First-principles data

antiperovskite La3InN, neutral vacant La site, cell size N_atoms = 40
functional: r²SCAN
mean outward NN displacement Δr around the defect: 0.161 Å
maximum change in position of a host atom: 0.205 Å

CaNiSiGe2 (I4mm, tetragonal), (1 0 0)-oriented surface, slab thickness = 6.3 Å
functional: LDA
WF: 4.22 eV

spinel Mg2VO4, Br substitutional on O, substituted fraction x = 1/16
functional: PBEsol+U
density of states within about 0.4 eV of the Fermi energy: 0.072 states/eV per atom
spin polarization ratio near the Fermi energy: 99.72 %
total spin moment per cell: 5 Bohr magnetons
maximum atom-resolved spin moment: 1.754 Bohr magnetons

LaYCu2Si2 (P-3m1, trigonal), (11-20)-oriented surface, slab thickness = 6.2 Å
functional: r²SCAN
average nearest-neighbor distance: 2.558 Å
slab thickness between the outermost nuclei: 4.282 Å
shortest interatomic contact: 2.337 Å

CsLaPbF6 (P3, trigonal), neutral interstitial Li, cell size N_atoms = 27
functional: r²SCAN
total spin moment per cell: 1 Bohr magnetons
maximum atom-resolved spin moment: 0.125 Bohr magnetons

Pd3AuSb8 (R-3, rhombohedral), Bi substitutional on Sb (next to 1 Au, 2 Pd and 1 Sb), substituted fraction x = 1/16
functional: LDA
density of states within about 0.4 eV of the Fermi energy: 0.377 states/eV per atom

LaSc2In3 (P4/mmm, tetragonal), (1 1 0)-oriented surface, slab thickness = 10.2 Å
functional: optB88-vdW
remark: doubtful: it includes the strain energy of another functional's geometry
surface formation energy: 0.99 J/m2

MoRu6, (001) film, ≈12-Å-thick layer, film plane {210} in the underlying cubic frame, outermost Ru exchanged for Co
functional: N12
net magnetization: 0.16 Bohr magnetons per atom

Cu3Al4 (R-3m, rhombohedral), Sn substitutional on Al (next to 6 Al and 6 Cu), 6.25% Sn doping
functional: HSE06
density of states within about 0.4 eV of the Fermi energy: 0.264 states/eV per atom

HoFe3BC (P6_3/mmc, hexagonal)
functional: HSE06
calculated E_gap: 0.00 eV

Yb2MnSe4 (Fd-3m), neutral Mn-on-Yb antisite, 28-atom cell
functional: PBEsol
mean outward NN displacement Δr around the defect: -0.253 Å
maximum change in position of a host atom: 0.273 Å

ordered Hg0.5Zn0.5O (R-3m, rhombohedral), (10-10)-oriented surface, slab thickness = 5.5 Å
functional: r2SCAN+D3(BJ)
electron affinity χ: 4.96 eV